Calculated properties

Calculations on the Y3NiAl3TiO12 (100) surface (Ia-3, No. 206) with r²SCAN (remark: may be polar) yield a surface energy σ of 1.72 J m⁻².